DFT results

the formation of C5H5* and SiI₂* from cyclo[CH(SiI₂)CHCHCHCH]* on silicon-terminated HfSi(210) (axis convention b < c < a) was studied in optB88-vdW//rev-vdW-DF2 (remark: not checked against measurements), where its ΔE_rxn (species adsorbed separately) equals -0.39 eV. Within PW6B95-D3(BJ)//ωB97X-D3(BJ), the gas-phase protolysis MoH2(EtCp)2 + HCOOH → MoH2(EtCp)(HCOO) + EtCpH (EtCpH: 1-ethylcyclopentadiene) (remark: the same calculation in ωB97M-V missed its lab check on activation energies; the saddle lies below the separated products) is found to have an activation enthalpy at 298 K relative to the separated reactants on the singlet surface of 127.4 kJ mol⁻¹. Within LAK on r²SCAN geometries, a Ga atom (bonded to 4 O at 1.85 to 1.87 Å) in amorphous Ga₂O₃ (melt-quench model no. 6, without defects) (remark: such values missed their lab check; a learned potential made the glass; the sign means little, as η is near 1) is found to have a ⁷¹Ga NMR quadrupolar coupling parameter C_Q of 18.2 MHz. C_O with an additional H near the a-SiO₂/a-InGaZnO₄ interface, model 2 (z = 3.4 Å into amorphous InGaZnO₄, with z = 0 at interface 2) was studied in r2SCAN (remark: one site in one model; includes a wider rearrangement of the stack; its depth differs with its charge; the passivant doesn't stay bonded at the defect; an unsure charge correction; not checked against measurements), where its binding energy of H relative to a free H atom (positive if bound), Fermi level at the CBM of amorphous InGaZnO₄ equals 2.73 eV. The reaction Si-H + HBr → Si-Br + H2 of one molecule with one Si-H bond in amorphous Si₅₂N₅₆H₁₆ (a model of Si-rich SiN:H at 13 at.% H concentration) (attack at Si bearing 1 H and 3 N, leaving H attached to 1 Si, at one 1.48 Å bond selected for a low-energy TS) was studied in PBE0-D3(BJ) on r²SCAN+rVV10 geometries (remark: barely checked against measurements; the glass is a bond-switching model; probably about 0.2 eV too low, to judge by coupled cluster on molecules), where its saddle-point energy (isolated molecule + pristine glass taken as zero) equals 0.51 eV and its reaction barrier measured from the molecule's most stable state beside the bond equals 1.02 eV. Within r²SCAN+rVV10, the reaction O-Ta(NMe2)4* + OH → O-Ta(NMe2)3(OH)* + NMe2 (ligand's substitution by a radical; following O-H* + Ta(NMe2)5 → O-Ta(NMe2)4* + HNMe2; the grafted Ta is bonded to one O of the surface) on α-cristobalite SiO2(101) with 4.9 single silanols per nm² (1.63 nm² cell) (remark: not checked against measurements; a lower path may exist; the saddle may be that of another motion) is found to have an apparent activation energy (TS relative to the separated reactants) of -1.87 eV and a reverse barrier relative to an intermediate state of 0.29 eV. Within HSE06 on r²SCAN+rVV10 geometries, a slab model of the orthorhombic Pca21 ZrO₂ (001) surface (free-standing, 6 cation layers) (polar axis: c, cell area: 27 Å², adsorbed H₂O: 1 per face, H⁺ moved from positive to negative face: 1) (remark: not checked against measurements; rough, as the bare film leaves this phase) is found to have an E_ads(H₂O) per cell vs. the bare slab (negative = favourable) of -1.989 eV. The band of the bend of OH bonded to Hf and In (the lower in wavenumber of 2 such; one mode per cell) at the reacting site before the step O-H* + O-HfCl3* → (O)2HfCl2* + HCl (earlier: HfCl4 binds at O-H and loses Cl as HCl) on amorphous InGaZnO₄ with a surface OH density of 6.9 nm⁻² (in-plane cell area of 1.2 nm²) was studied in r²SCAN+rVV10 (remark: such values missed their lab check in r2SCAN+rVV10; one small patch, and a learned potential made the glass), where its vibrational frequency in the harmonic approximation equals 871 cm^-1 and its harmonic frequency of the deuterated isotopologue (D replacing H) equals 635 cm^-1. Within LAK on r²SCAN geometries, a Zn atom (bonded to 4 O; 3.40 Å from the defect) at an O vacancy holding one H (charge -1; as H on metal; the missing O was bonded to 3 In and 1 Ga; nearest metals In at 2.2 Å, In at 2.6 Å, Ga at 2.7 Å, In at 2.8 Å and In at 3.3 Å) in amorphous In-Ga-Zn oxide (In:Ga:Zn = 5:1:6) (remark: such values missed their lab check; a learned potential made the glass; it may ionize in a larger cell; metals trap two of the electrons, and in HSE06 such forms are almost never as stable as charge +1) is found to have a QCC C_Q for Zn-67 of -23.0 MHz. Within r2SCAN, a Clᵢ center in GaN (charge state +1) is found to have a Cl–N distance to the 2nd nearest N atom of 2.37 Å and a Cl–N stretching force constant for the 2nd nearest N atom of 4.0 eV/Å². Within BEEF-vdW on rev-vdW-DF2 geometries, an ordered monolayer of the phosphonic acid C6H7O3P (R-PO(OH)2 → RPO3H* + ½ H2, R = phenyl) on bare WC(0001), ending in W (molecular coverage 3.9 nm⁻², 2 per periodic cell) (remark: this kind of calculation missed its lab check; such changes were mostly too negative) is found to have a work function shift ΔΦ on coating of -2.72 eV. A C_Al center in AlN (net magnetization 1 μB (q = -2), 0 μB (q = -3), metastable geometry for q = -2) was studied in r2SCAN (remark: one charge is never the lowest (negative U); this method missed its lab check), where its (-2/-3) level relative to the valence band maximum equals 4.10 eV and its (-2/-3) level's depth below the conduction band minimum equals 0.81 eV.